First-principles data

bare Ru(0001) surface, 1-octanethiol adsorbed, lateral cell area: 1.57 nm² / r2SCAN+rVV10 (remark: crowded by its periodic images) / shortest distance from the molecule's S to the surface's Ru 2.30 Å / q_Bader of the adsorbed molecule -0.07 e